Relaxed structures from a DFT study of the C vacancy at the Si core of the basal 90° Shockley partial in SiC (P63mc)

They can include metastable forms and reference structures, such as a clean host or a free molecule. Learned potentials proposed many of the starting structures, and made any amorphous part.

The defect in the dipole's cell (C447Si448, charge +2), relaxed in r2SCAN:
895
Lattice="19.5304 -20.1947 -1.4829 17.7455 20.1947 1.5496 0 0 12.3107" pbc="T T T"
C 7.01 -2.977 -0.086
Si 5.331 -2.252 -0.103
C 19.086 -17.971 -0.026
Si 20.892 -17.346 -0.029
C 20.974 -15.452 -0.007
C 15.67 -15.429 -0.005
Si 17.453 -14.801 -0.002
Si 22.77 -14.829 -0.002
C 17.491 -12.91 0.016
C 22.81 -12.923 0.024
Si 15.73 -12.278 0.016
Si 21.038 -12.287 0.022
Si 26.386 -12.322 0.047
C 10.427 -10.418 0.021
C 15.733 -10.399 0.033
C 21.052 -10.389 0.039
Si 13.962 -9.779 0.032
Si 19.273 -9.759 0.04
Si 24.618 -9.755 0.05
C 8.649 -7.95 0.001
C 13.943 -7.901 0.049
Si 10.421 -7.354 0.034
C 31.809 -5.318 0.04
Si 6.935 -4.849 -0.035
C 33.715 -2.807 0.009
C 28.228 -2.681 0.042
Si 31.944 -2.164 0.003
C 26.398 -10.402 0.054
C 19.255 -7.861 0.057
C 24.618 -7.834 0.065
C 29.975 -7.837 0.057
Si 15.699 -7.258 0.057
Si 21.027 -7.229 0.063
Si 26.402 -7.197 0.071
C 10.415 -5.507 0.058
C 15.65 -5.374 0.08
C 20.98 -5.333 0.081
C 26.397 -5.27 0.094
Si 12.142 -4.818 0.08
Si 17.398 -4.726 0.083
Si 22.747 -4.689 0.09
Si 28.202 -4.635 0.055
C 12.087 -2.933 0.126
C 17.287 -2.833 0.102
C 22.644 -2.787 0.115
Si 15.487 -2.218 0.115
Si 20.807 -2.183 0.105
C 15.266 -0.333 0.141
C 20.604 -0.295 0.115
Si 18.78 0.329 0.114
Si 10.322 -2.407 0.153
Si 13.432 0.278 0.191
Si 26.385 -2.131 0.261
C 9.899 -0.574 0.449
C 8.31 -0.558 1.099
C 4.433 -2.873 1.448
Si 7.891 -2.39 1.439
C 2.922 -0.317 1.417
C 29.407 -0.207 1.44
Si 26.41 0.24 1.372
Si 4.755 0.293 1.367
C 4.931 2.183 1.432
Si 6.774 2.765 1.438
Si 18.236 -17.332 1.516
C 23.65 -15.473 1.533
C 18.317 -15.442 1.533
Si 14.822 -14.78 1.537
Si 20.104 -14.812 1.535
Si 7.767 -7.346 1.534
C 7.78 -5.492 1.518
Si 2.709 -2.213 1.454
Si 34.661 -2.189 1.539
C 34.853 -0.293 1.507
Si 36.671 0.333 1.511
Si 31.377 0.406 1.491
C 26.415 2.215 1.514
C 31.545 2.275 1.523
Si 33.344 2.884 1.529
Si 28.128 2.961 1.507
C 6.815 4.674 1.494
C 28.155 4.817 1.543
Si 29.928 5.433 1.543
Si 10.43 10.425 1.546
Si 21.087 10.403 1.55
C 15.798 12.31 1.534
C 21.099 12.287 1.532
Si 17.583 12.933 1.529
Si 22.871 12.892 1.532
Si 12.242 12.965 1.536
C 17.641 14.827 1.51
C 22.908 14.767 1.51
Si 14.095 15.482 1.513
Si 19.433 15.454 1.503
C 19.547 17.351 1.473
Si 17.804 17.995 1.478
C 14.846 -12.901 1.553
C 20.145 -12.913 1.557
C 25.484 -12.949 1.578
Si 13.084 -12.274 1.552
Si 18.379 -12.282 1.558
Si 23.709 -12.299 1.568
C 13.085 -10.41 1.565
C 18.387 -10.393 1.575
C 23.724 -10.392 1.584
Si 11.312 -9.804 1.562
Si 16.613 -9.764 1.575
Si 21.942 -9.757 1.583
Si 27.291 -9.761 1.597
C 11.303 -7.945 1.573
C 16.591 -7.875 1.593
C 21.931 -7.851 1.599
C 27.299 -7.831 1.607
Si 13.055 -7.296 1.589
Si 18.355 -7.242 1.599
Si 23.708 -7.219 1.606
Si 29.086 -7.2 1.6
C 13.023 -5.424 1.615
C 18.303 -5.353 1.618
C 23.675 -5.315 1.622
C 29.103 -5.268 1.597
Si 9.544 -4.916 1.598
Si 14.756 -4.752 1.623
Si 20.061 -4.712 1.622
Si 25.457 -4.681 1.644
Si 30.926 -4.677 1.581
C 19.949 -2.817 1.639
C 30.99 -2.758 1.562
Si 18.134 -2.201 1.642
Si 23.537 -2.164 1.64
Si 29.197 -2.117 1.564
C 23.369 -0.261 1.633
Si 21.464 0.359 1.636
C 10.51 2.083 1.645
C 15.944 2.202 1.639
C 21.259 2.24 1.618
Si 12.304 2.767 1.642
Si 17.702 2.841 1.624
Si 22.973 2.917 1.616
C 12.237 4.669 1.599
C 17.615 4.728 1.598
C 22.917 4.784 1.593
Si 8.624 5.282 1.56
Si 14.019 5.329 1.596
Si 19.375 5.373 1.591
Si 24.661 5.439 1.578
C 8.633 7.214 1.555
C 13.992 7.237 1.574
C 19.338 7.263 1.571
C 24.643 7.303 1.568
C 29.942 7.302 1.561
Si 12.203 7.857 1.568
Si 17.556 7.883 1.57
Si 22.866 7.904 1.568
Si 28.176 7.923 1.561
C 12.207 9.772 1.552
C 17.549 9.773 1.553
C 22.857 9.771 1.555
Si 15.775 10.406 1.55
Si 26.397 10.385 1.56
C 9.559 -3.086 1.663
C 14.658 -2.859 1.652
C 25.387 -2.778 1.701
Si 12.871 -2.26 1.675
C 17.938 -0.315 1.652
Si 16.114 0.31 1.67
C 12.583 -0.378 1.756
Si 10.707 0.185 1.888
Si 7.49 0.206 2.747
C 5.615 -0.359 2.878
Si 20.894 -17.345 3.048
Si 6.935 -4.849 3.042
C 7.01 -2.977 2.991
Si 5.331 -2.252 2.974
C 32.211 -0.268 3.016
Si 2.065 0.321 2.965
Si 34.029 0.35 3.043
Si 28.986 0.556 3.029
C 7.682 2.104 2.967
C 2.23 2.213 2.987
Si 4.049 2.825 2.979
Si 5.926 5.328 3.035
C 20.287 14.81 3.046
Si 22.069 15.425 3.04
Si 16.777 15.465 3.046
C 16.884 17.365 3.023
C 19.09 -17.97 3.052
C 20.975 -15.451 3.071
C 15.678 -15.426 3.072
Si 17.458 -14.799 3.075
Si 22.771 -14.829 3.076
C 17.493 -12.908 3.093
C 22.81 -12.923 3.102
Si 15.732 -12.275 3.094
Si 21.038 -12.287 3.1
Si 26.386 -12.322 3.125
C 10.427 -10.417 3.096
C 15.734 -10.398 3.109
C 21.051 -10.391 3.118
C 26.398 -10.403 3.133
Si 13.962 -9.778 3.108
Si 19.272 -9.759 3.118
Si 24.618 -9.756 3.128
C 8.649 -7.949 3.078
C 13.943 -7.901 3.125
C 19.255 -7.861 3.135
C 24.617 -7.836 3.143
C 29.976 -7.84 3.14
Si 10.421 -7.354 3.111
Si 15.699 -7.258 3.134
Si 21.027 -7.23 3.141
C 10.415 -5.507 3.136
C 31.815 -5.324 3.118
Si 28.195 -4.626 3.138
C 33.731 -2.813 3.087
C 28.199 -2.663 3.123
Si 31.969 -2.166 3.084
C 34.186 2.238 3.062
C 23.877 2.263 3.146
C 28.955 2.361 3.073
Si 9.543 2.689 3.137
Si 25.591 2.907 3.114
Si 30.756 2.945 3.074
C 9.525 4.623 3.116
C 14.936 4.709 3.139
C 20.277 4.742 3.131
C 25.559 4.784 3.092
C 30.789 4.803 3.084
Si 11.319 5.291 3.129
Si 16.707 5.355 3.132
Si 22.024 5.397 3.127
Si 27.296 5.456 3.086
C 11.309 7.215 3.109
C 16.671 7.253 3.112
C 21.993 7.276 3.109
C 27.292 7.315 3.095
Si 9.529 7.856 3.095
Si 14.883 7.87 3.109
Si 20.215 7.892 3.107
Si 25.52 7.917 3.101
C 9.537 9.78 3.086
C 14.882 9.771 3.092
C 20.206 9.772 3.092
C 25.512 9.774 3.098
Si 13.104 10.409 3.089
Si 18.436 10.407 3.088
Si 23.738 10.391 3.091
C 13.126 12.325 3.076
C 18.456 12.302 3.07
C 23.74 12.262 3.075
Si 14.92 12.941 3.07
Si 20.234 12.922 3.067
C 14.972 14.842 3.053
Si 26.403 -7.2 3.151
C 15.65 -5.375 3.157
C 20.98 -5.333 3.157
C 26.395 -5.277 3.17
Si 12.142 -4.818 3.158
Si 17.398 -4.727 3.16
Si 22.749 -4.692 3.162
C 12.087 -2.934 3.204
C 17.287 -2.834 3.179
C 22.652 -2.785 3.174
Si 10.322 -2.407 3.231
Si 15.487 -2.219 3.192
Si 20.816 -2.187 3.173
Si 26.305 -2.125 3.226
C 15.265 -0.334 3.218
C 20.633 -0.3 3.172
C 26.133 -0.22 3.235
Si 18.793 0.328 3.179
Si 24.142 0.405 3.203
C 13.248 2.169 3.192
C 18.615 2.217 3.163
Si 15.021 2.817 3.173
Si 20.359 2.859 3.156
Si 13.432 0.278 3.268
C 9.899 -0.574 3.527
C 8.309 -0.558 4.176
Si 4.754 0.293 4.446
C 4.433 -2.873 4.526
Si 7.89 -2.39 4.517
Si 2.709 -2.212 4.532
C 2.92 -0.317 4.496
C 29.662 -0.23 4.501
C 4.931 2.183 4.51
Si 6.774 2.765 4.516
C 17.992 19.892 4.531
Si 18.239 -17.331 4.595
C 23.65 -15.472 4.611
C 18.319 -15.441 4.611
Si 14.83 -14.772 4.615
Si 20.105 -14.811 4.614
C 14.852 -12.894 4.631
C 20.146 -12.913 4.635
Si 13.089 -12.267 4.631
Si 18.38 -12.281 4.636
Si 23.709 -12.299 4.647
C 13.086 -10.405 4.644
Si 11.312 -9.803 4.639
Si 7.767 -7.345 4.611
C 7.78 -5.492 4.595
C 31.009 -2.777 4.637
Si 34.668 -2.19 4.62
Si 29.228 -2.104 4.628
C 34.864 -0.293 4.588
Si 36.676 0.334 4.591
Si 31.453 0.385 4.572
C 31.574 2.271 4.6
Si 33.358 2.886 4.607
Si 28.148 3.033 4.64
C 6.815 4.674 4.572
C 28.172 4.867 4.623
Si 8.624 5.281 4.638
Si 24.667 5.418 4.641
Si 29.94 5.456 4.629
C 8.634 7.214 4.633
C 19.338 7.261 4.648
C 24.646 7.29 4.634
C 29.949 7.318 4.64
Si 12.203 7.857 4.645
Si 17.556 7.882 4.647
Si 22.869 7.899 4.642
Si 28.176 7.924 4.637
C 12.207 9.772 4.63
C 17.55 9.773 4.63
C 22.858 9.768 4.632
Si 10.431 10.424 4.626
Si 15.775 10.406 4.628
Si 21.088 10.401 4.627
Si 26.397 10.385 4.636
C 15.798 12.31 4.611
C 21.1 12.286 4.609
Si 17.584 12.932 4.606
Si 22.871 12.892 4.609
Si 12.244 12.962 4.614
C 17.641 14.826 4.587
C 22.907 14.767 4.587
Si 14.101 15.478 4.592
Si 19.433 15.454 4.58
C 19.548 17.351 4.55
Si 17.805 17.995 4.555
C 25.484 -12.949 4.656
C 18.387 -10.393 4.653
C 23.724 -10.391 4.663
Si 16.613 -9.763 4.653
Si 21.942 -9.756 4.661
Si 27.291 -9.759 4.677
C 11.303 -7.944 4.65
C 16.591 -7.874 4.671
C 21.932 -7.849 4.677
C 27.298 -7.829 4.688
Si 13.056 -7.296 4.667
Si 18.355 -7.241 4.677
Si 23.71 -7.213 4.683
Si 29.084 -7.194 4.68
C 13.023 -5.424 4.693
C 18.304 -5.352 4.695
C 23.676 -5.306 4.699
C 29.102 -5.258 4.677
Si 9.544 -4.916 4.676
Si 14.757 -4.752 4.701
Si 20.062 -4.712 4.698
Si 25.457 -4.657 4.713
Si 30.933 -4.683 4.66
C 9.559 -3.086 4.741
C 14.659 -2.859 4.73
C 19.954 -2.815 4.71
C 25.384 -2.744 4.746
Si 18.138 -2.201 4.716
Si 23.522 -2.162 4.72
C 17.945 -0.315 4.72
C 23.31 -0.275 4.721
Si 16.118 0.31 4.743
Si 21.462 0.348 4.71
C 10.51 2.083 4.723
C 15.944 2.201 4.714
C 21.262 2.232 4.692
C 26.426 2.379 4.69
Si 12.304 2.766 4.719
Si 17.702 2.84 4.699
Si 22.991 2.885 4.691
C 12.236 4.669 4.677
C 17.615 4.727 4.673
C 22.924 4.762 4.66
Si 14.019 5.329 4.673
Si 19.375 5.371 4.666
C 13.992 7.237 4.651
Si 12.872 -2.26 4.753
C 12.583 -0.378 4.834
Si 26.679 0.553 4.939
Si 10.707 0.185 4.966
Si 7.49 0.206 5.824
C 5.614 -0.359 5.956
Si 2.064 0.322 6.045
Si 28.842 0.554 5.97
C 7.682 2.104 6.045
C 19.088 -17.97 6.133
Si 20.893 -17.345 6.128
C 20.974 -15.451 6.15
C 15.68 -15.426 6.149
Si 6.935 -4.849 6.12
C 7.01 -2.977 6.069
Si 5.331 -2.252 6.052
C 32.242 -0.273 6.11
Si 34.039 0.348 6.131
C 2.229 2.213 6.066
C 34.194 2.238 6.143
C 29.008 2.4 6.142
Si 4.049 2.825 6.057
Si 30.766 2.952 6.148
Si 5.926 5.328 6.113
C 18.456 12.302 6.148
Si 14.921 12.94 6.149
Si 20.233 12.922 6.144
C 14.975 14.838 6.132
C 20.287 14.81 6.123
Si 22.069 15.425 6.118
Si 16.779 15.464 6.124
C 16.89 17.363 6.101
Si 17.458 -14.799 6.153
Si 22.77 -14.828 6.154
C 17.494 -12.908 6.171
C 22.81 -12.922 6.18
Si 15.734 -12.273 6.173
Si 21.038 -12.286 6.178
Si 26.386 -12.321 6.203
C 10.427 -10.412 6.175
C 15.735 -10.396 6.189
C 21.051 -10.39 6.196
C 26.397 -10.4 6.211
Si 13.963 -9.776 6.188
Si 19.272 -9.759 6.196
Si 24.618 -9.752 6.206
C 8.648 -7.949 6.155
C 13.943 -7.899 6.204
C 19.254 -7.861 6.213
C 24.617 -7.83 6.221
C 29.975 -7.836 6.218
Si 10.421 -7.354 6.189
Si 15.699 -7.257 6.213
Si 21.026 -7.229 6.218
Si 26.4 -7.187 6.228
C 10.415 -5.507 6.213
C 15.652 -5.373 6.235
C 20.979 -5.333 6.235
C 26.388 -5.258 6.246
C 31.816 -5.327 6.199
Si 12.142 -4.818 6.236
Si 17.399 -4.726 6.238
Si 22.747 -4.691 6.241
Si 28.185 -4.597 6.21
C 33.735 -2.818 6.166
C 28.178 -2.611 6.186
Si 31.975 -2.166 6.164
C 20.612 -0.299 6.247
C 18.611 2.217 6.238
C 23.864 2.264 6.235
Si 9.543 2.689 6.214
Si 15.021 2.817 6.249
Si 20.356 2.858 6.228
Si 25.557 2.983 6.22
C 9.525 4.623 6.194
C 14.936 4.708 6.216
C 20.276 4.742 6.205
C 25.542 4.836 6.19
C 30.807 4.818 6.159
Si 11.319 5.291 6.207
Si 16.707 5.354 6.209
Si 22.026 5.392 6.197
Si 27.293 5.477 6.168
C 11.309 7.215 6.186
C 16.671 7.252 6.189
C 21.996 7.273 6.182
C 27.292 7.33 6.174
Si 9.529 7.856 6.173
Si 14.883 7.87 6.187
Si 20.217 7.89 6.183
Si 25.516 7.919 6.174
C 9.536 9.78 6.165
C 14.882 9.771 6.17
C 20.207 9.772 6.169
C 25.509 9.775 6.173
Si 13.105 10.409 6.167
Si 18.436 10.407 6.166
Si 23.736 10.393 6.168
C 13.127 12.323 6.155
C 23.739 12.264 6.152
C 12.088 -2.934 6.282
C 17.291 -2.832 6.256
C 22.645 -2.79 6.256
Si 10.322 -2.407 6.308
Si 15.49 -2.219 6.269
Si 20.811 -2.184 6.251
Si 26.241 -2.083 6.296
C 15.268 -0.334 6.293
Si 13.433 0.278 6.344
Si 18.787 0.327 6.254
Si 24.066 0.379 6.304
C 13.249 2.169 6.269
C 25.854 -0.224 6.413
C 9.899 -0.574 6.604
C 8.31 -0.558 7.254
C 29.62 -0.204 7.522
Si 4.753 0.293 7.524
C 4.433 -2.873 7.604
Si 7.891 -2.39 7.595
Si 2.708 -2.212 7.611
C 2.92 -0.317 7.575
Si 31.404 0.384 7.626
C 4.93 2.183 7.588
Si 6.774 2.765 7.594
C 6.815 4.674 7.65
C 19.548 17.352 7.629
Si 17.805 17.995 7.635
C 17.99 19.893 7.614
Si 18.232 -17.333 7.675
C 23.649 -15.473 7.689
C 18.316 -15.442 7.69
Si 14.826 -14.775 7.69
Si 20.103 -14.812 7.692
C 14.851 -12.895 7.708
C 20.145 -12.913 7.713
C 25.484 -12.948 7.734
Si 13.089 -12.268 7.708
Si 18.379 -12.282 7.714
Si 23.709 -12.298 7.724
C 13.086 -10.405 7.723
C 18.387 -10.393 7.732
C 23.724 -10.389 7.741
Si 11.312 -9.803 7.718
Si 16.613 -9.763 7.732
Si 21.942 -9.754 7.739
C 11.303 -7.944 7.729
C 16.592 -7.874 7.75
Si 7.767 -7.346 7.689
Si 13.056 -7.296 7.745
C 7.78 -5.492 7.673
C 29.095 -5.245 7.748
Si 30.926 -4.673 7.734
C 30.996 -2.768 7.708
Si 34.664 -2.189 7.7
Si 29.213 -2.066 7.689
C 34.856 -0.292 7.681
Si 36.67 0.334 7.676
C 31.577 2.271 7.674
Si 33.354 2.884 7.684
Si 28.156 3.036 7.686
C 22.915 4.773 7.738
C 28.172 4.876 7.696
Si 8.623 5.282 7.715
Si 19.375 5.372 7.741
Si 24.651 5.453 7.722
Si 29.943 5.459 7.7
C 8.633 7.214 7.711
C 13.992 7.237 7.729
C 19.339 7.262 7.724
C 24.638 7.314 7.716
C 29.95 7.323 7.716
Si 12.203 7.858 7.723
Si 17.556 7.882 7.724
Si 22.864 7.909 7.718
Si 28.178 7.93 7.715
C 12.207 9.772 7.708
C 17.55 9.773 7.708
C 22.854 9.775 7.708
Si 10.43 10.426 7.704
Si 15.775 10.406 7.706
Si 21.086 10.404 7.704
Si 26.395 10.386 7.713
C 15.799 12.309 7.69
C 21.098 12.289 7.687
Si 17.584 12.932 7.685
Si 22.87 12.893 7.686
Si 12.244 12.962 7.693
C 17.642 14.826 7.666
C 22.907 14.767 7.665
Si 14.103 15.476 7.67
Si 19.434 15.454 7.658
Si 27.29 -9.754 7.754
C 21.932 -7.847 7.755
C 27.295 -7.819 7.765
Si 18.356 -7.24 7.755
Si 23.709 -7.209 7.761
Si 29.082 -7.185 7.754
C 13.024 -5.423 7.771
C 18.305 -5.351 7.774
C 23.673 -5.303 7.78
Si 9.544 -4.916 7.754
Si 14.757 -4.751 7.778
Si 20.064 -4.71 7.777
Si 25.451 -4.645 7.795
C 9.559 -3.086 7.819
C 14.66 -2.858 7.807
C 19.956 -2.814 7.793
C 25.364 -2.737 7.839
Si 12.872 -2.26 7.83
Si 18.138 -2.199 7.795
Si 23.499 -2.153 7.807
C 17.939 -0.313 7.799
C 23.221 -0.272 7.818
Si 16.116 0.31 7.821
Si 21.418 0.349 7.798
C 10.511 2.083 7.801
C 15.942 2.202 7.792
C 21.244 2.236 7.772
C 26.418 2.406 7.757
Si 12.305 2.766 7.796
Si 17.7 2.84 7.775
Si 22.971 2.895 7.761
C 12.237 4.669 7.754
C 17.615 4.728 7.75
Si 14.02 5.329 7.751
C 12.585 -0.378 7.911
Si 10.708 0.185 8.043
Si 26.611 0.569 8.003
Si 7.491 0.206 8.902
C 5.615 -0.359 9.033
Si 28.784 0.55 8.983
C 7.01 -2.977 9.147
Si 5.331 -2.252 9.13
Si 2.063 0.322 9.124
C 7.682 2.104 9.122
C 2.229 2.213 9.145
Si 4.049 2.825 9.136
C 19.084 -17.971 9.211
Si 20.891 -17.346 9.206
C 20.973 -15.452 9.227
C 15.672 -15.429 9.228
Si 17.453 -14.802 9.231
Si 22.77 -14.829 9.232
C 17.492 -12.91 9.249
C 8.648 -7.949 9.234
Si 6.935 -4.849 9.198
C 33.722 -2.811 9.242
Si 31.956 -2.16 9.237
C 32.178 -0.265 9.197
Si 34.003 0.35 9.215
C 34.184 2.237 9.223
C 28.992 2.391 9.202
Si 30.754 2.947 9.211
C 30.802 4.814 9.233
Si 5.925 5.329 9.19
Si 27.292 5.48 9.24
C 9.535 9.782 9.242
C 14.882 9.771 9.248
C 20.205 9.774 9.246
Si 13.105 10.409 9.245
Si 18.435 10.408 9.244
Si 23.735 10.395 9.246
C 13.127 12.323 9.233
C 18.456 12.303 9.226
C 23.739 12.264 9.23
Si 14.921 12.94 9.227
Si 20.233 12.923 9.222
C 14.974 14.839 9.212
C 20.287 14.811 9.202
Si 22.069 15.426 9.196
Si 16.778 15.464 9.203
C 16.887 17.364 9.181
C 22.809 -12.922 9.257
Si 15.731 -12.276 9.25
Si 21.038 -12.286 9.256
Si 26.386 -12.321 9.28
C 10.427 -10.415 9.254
C 15.734 -10.398 9.267
C 21.052 -10.388 9.274
C 26.397 -10.4 9.287
Si 13.962 -9.778 9.266
Si 19.273 -9.758 9.274
Si 24.619 -9.751 9.284
C 13.943 -7.901 9.283
C 19.256 -7.859 9.291
C 24.618 -7.827 9.299
C 29.975 -7.836 9.29
Si 10.421 -7.354 9.267
Si 15.699 -7.257 9.291
Si 21.028 -7.226 9.296
Si 26.398 -7.181 9.308
C 10.415 -5.507 9.291
C 15.651 -5.373 9.313
C 20.981 -5.33 9.315
C 31.811 -5.322 9.274
C 26.384 -5.243 9.33
Si 12.142 -4.818 9.313
Si 17.399 -4.725 9.316
Si 22.75 -4.683 9.325
Si 28.18 -4.591 9.283
C 17.29 -2.831 9.335
C 28.166 -2.61 9.26
Si 15.489 -2.218 9.347
Si 20.806 -2.18 9.338
C 20.585 -0.296 9.338
Si 18.773 0.328 9.339
C 13.249 2.169 9.347
C 18.603 2.219 9.318
C 23.849 2.284 9.306
Si 9.544 2.689 9.292
Si 15.021 2.817 9.328
Si 20.345 2.864 9.304
Si 25.54 3.016 9.265
C 9.526 4.623 9.272
C 14.937 4.709 9.295
C 20.272 4.746 9.284
C 25.531 4.861 9.26
Si 11.319 5.292 9.284
Si 16.708 5.355 9.287
Si 22.019 5.405 9.27
C 11.309 7.216 9.264
C 16.672 7.253 9.267
C 21.993 7.283 9.259
C 27.292 7.333 9.253
Si 9.528 7.857 9.25
Si 14.884 7.87 9.265
Si 20.214 7.894 9.261
Si 25.516 7.924 9.255
C 25.509 9.779 9.253
C 12.088 -2.933 9.359
C 22.65 -2.782 9.354
Si 10.322 -2.407 9.386
Si 26.238 -2.065 9.382
C 15.268 -0.333 9.372
Si 13.434 0.278 9.423
Si 24.008 0.396 9.358
C 25.804 -0.204 9.499
C 9.899 -0.574 9.682
C 8.31 -0.558 10.331
C 29.452 -0.191 10.632
Si 4.755 0.293 10.601
C 4.433 -2.873 10.681
Si 7.891 -2.39 10.672
Si 2.709 -2.212 10.688
C 2.922 -0.317 10.652
Si 31.324 0.397 10.71
C 4.931 2.183 10.665
Si 6.774 2.765 10.671
Si 28.152 3.026 10.743
C 6.815 4.674 10.727
C 17.641 14.827 10.745
C 22.908 14.767 10.743
Si 14.097 15.481 10.747
Si 19.433 15.454 10.736
C 19.547 17.352 10.708
Si 17.804 17.996 10.714
C 17.989 19.892 10.695
Si 18.229 -17.333 10.751
C 23.65 -15.473 10.766
C 18.313 -15.444 10.767
Si 14.818 -14.781 10.768
Si 20.102 -14.813 10.769
C 14.846 -12.901 10.786
C 20.144 -12.914 10.79
C 25.484 -12.949 10.811
Si 13.084 -12.275 10.786
Si 18.378 -12.282 10.791
Si 23.709 -12.298 10.801
C 13.084 -10.411 10.801
C 18.387 -10.393 10.809
C 23.724 -10.39 10.817
Si 11.312 -9.804 10.796
Si 16.613 -9.764 10.809
Si 21.944 -9.753 10.816
Si 27.291 -9.758 10.829
C 11.303 -7.945 10.807
C 16.592 -7.874 10.827
C 21.936 -7.842 10.833
C 27.297 -7.827 10.838
Si 7.767 -7.346 10.767
Si 13.055 -7.296 10.823
Si 18.356 -7.24 10.832
Si 23.715 -7.205 10.84
Si 29.083 -7.193 10.827
C 7.78 -5.492 10.751
C 13.023 -5.424 10.848
C 29.097 -5.258 10.817
Si 9.544 -4.916 10.832
Si 30.921 -4.672 10.808
C 30.98 -2.759 10.783
Si 34.656 -2.188 10.775
Si 29.188 -2.083 10.767
C 34.841 -0.292 10.755
Si 36.664 0.334 10.752
C 21.238 2.244 10.847
C 31.553 2.271 10.751
C 26.398 2.444 10.793
Si 22.953 2.929 10.824
Si 33.34 2.881 10.76
C 12.237 4.669 10.832
C 17.615 4.728 10.83
C 22.909 4.794 10.811
C 28.168 4.865 10.772
Si 8.624 5.282 10.793
Si 14.02 5.329 10.828
Si 19.374 5.374 10.822
Si 24.652 5.453 10.803
Si 29.939 5.453 10.773
C 8.633 7.215 10.788
C 13.992 7.237 10.807
C 19.339 7.264 10.804
C 24.641 7.313 10.8
C 29.949 7.317 10.792
Si 12.203 7.858 10.801
Si 17.556 7.883 10.803
Si 22.864 7.908 10.798
Si 28.177 7.927 10.794
C 12.207 9.773 10.785
C 17.549 9.773 10.786
C 22.855 9.774 10.787
Si 10.43 10.426 10.779
Si 15.775 10.406 10.784
Si 21.086 10.404 10.783
Si 26.396 10.386 10.792
C 15.799 12.31 10.768
C 21.098 12.289 10.765
Si 17.583 12.933 10.763
Si 22.871 12.892 10.765
Si 12.243 12.965 10.769
C 18.304 -5.351 10.851
C 23.685 -5.289 10.861
Si 14.757 -4.751 10.856
Si 20.062 -4.71 10.856
Si 25.466 -4.629 10.893
C 9.559 -3.086 10.896
C 14.659 -2.858 10.885
C 19.951 -2.813 10.875
Si 12.872 -2.26 10.908
Si 18.135 -2.199 10.876
Si 23.509 -2.132 10.904
C 17.937 -0.313 10.886
C 23.209 -0.253 10.896
Si 16.114 0.311 10.904
Si 21.405 0.358 10.879
C 10.511 2.083 10.878
C 15.942 2.202 10.872
Si 12.305 2.767 10.874
Si 17.7 2.841 10.856
C 25.406 -2.663 10.972
C 12.584 -0.378 10.989
Si 10.707 0.185 11.121
Si 26.346 0.646 11.09
Si 7.491 0.206 11.98
C 5.616 -0.359 12.111
Si 2.065 0.321 12.199
Si 28.673 0.546 12.151
C 7.682 2.104 12.2
C 2.229 2.212 12.221
Si 4.049 2.825 12.212
C 32.143 -0.265 12.264
Si 33.996 0.351 12.286
C 34.175 2.236 12.3
C 28.968 2.364 12.276
Si 30.736 2.936 12.286
C 9.526 4.623 12.349
C 25.542 4.848 12.349
C 30.789 4.801 12.312
Si 5.926 5.328 12.268
Si 27.297 5.468 12.321
C 11.309 7.216 12.341
C 16.671 7.253 12.345
C 21.994 7.28 12.342
C 27.295 7.322 12.332
Si 9.529 7.857 12.328
Si 14.883 7.871 12.343
Si 20.215 7.893 12.34
Si 25.518 7.919 12.337
C 9.536 9.781 12.318
C 14.881 9.771 12.325
C 20.206 9.773 12.325
C 25.511 9.775 12.332
Si 13.104 10.41 12.322
Si 18.436 10.407 12.322
Si 23.737 10.392 12.324
C 13.126 12.325 12.31
C 18.456 12.303 12.304
C 23.739 12.263 12.308
Si 14.919 12.942 12.304
Si 20.233 12.922 12.3
C 14.971 14.842 12.288
C 20.287 14.811 12.279
Si 22.069 15.425 12.274
Si 16.776 15.466 12.28
C 16.882 17.366 12.258
Si 24.05 0.521 12.359
C 13.248 2.169 12.426
C 18.61 2.219 12.399
C 23.826 2.357 12.37
Si 9.544 2.689 12.37
Si 15.02 2.818 12.407
Si 20.352 2.865 12.387
Si 25.551 3.009 12.35
C 14.936 4.709 12.373
C 20.275 4.746 12.365
Si 11.319 5.292 12.362
Si 16.707 5.355 12.365
Si 22.022 5.402 12.357
C 17.991 19.892 13.767
